DFT results

Calculations on a neutral Mo vacancy defect (Vac_Mo) (site 1 of 2) in orthorhombic ruthenium molybdenum silicide RuMo3Si8 (#65) (24-atom cell, μ_i = μ_i(pure element)) with GGA-PBEsol yield a defect formation energy of 2.25 eV.

Calculations on monoclinic Mo3 S3 Te5 V1 (#6) with r²SCAN+rVV10+SOC yield an average DOS within approximately ±0.4 eV of the Fermi level of 0.399 states/eV per atom.

Calculations on a two-dimensional (2D) nanosheet of ordered GeS0.5Se0.5 with HSE06 (remark: doubtful: the k-points may have missed a band edge, or a crossing of bands) yield a CBM depth below vacuum of 3.00 eV.

Calculations on rhombohedral Cu1 Ga1 Ge2 O6 (#146) with LDA yield an average DOS within approximately ±0.4 eV of the Fermi level of 0.097 states/eV per atom.

Calculations on monoclinic lanthanum lutetium yttrium oxide LaLuY2O6 (#8) with MACE-MPA-0+D3(BJ) (machine-learned potential) yield a bulk elastic modulus of 132 GPa.

Calculations on As substituting for Sb in pyrargyrite (Ag3SbS3) (R3c) (1 in 6) with PET-OMat-S (machine-learned potential) yield an energy of substitution of 0.28 eV.

With LDA, we obtain for a film with its surfaces parallel to the (100) planes of W-Ir compound WIr (around 11 angstroms thick, outermost iridium swapped out for nickel) a workfunction of 4.93 eV.

Calculations on the (11-20) rhombohedral Ge1 Li2 O6 W1 surface (#148) (10.1 Å slab) with PET-OMAD-S (machine-learned potential) yield an E_surf of 1.10 J/m².

With GGA-PBE, we obtain for orthorhombic Co-Rh-Cu-Al compound CoRh2CuAl8 (#65) an E_f of -0.46 eV atom⁻¹.

With LDA, we obtain for the (10-10) surface of wurtzite InP (P63mc) (14.2 Å film) a mean distance to the closest neighbouring atom of 2.493 Å, an extent of the slab's atomic coordinates along the surface normal of 12.38 Å and a shortest interatomic distance d_min of 2.425 Å.

Calculations on a two-dimensional (2D) nanosheet of monoclinic ordered Hf0.75Zr0.25S2 (#10) (N = 2 layers) with PBE+D3(BJ) yield a computed energy gap of 1.07 eV.

Calculations on the (0 0 1) baddeleyite-type HfO2 surface (13.1 Å slab) with MACE-MPA-0 (machine-learned potential) yield an E_surf of 1.24 J/m².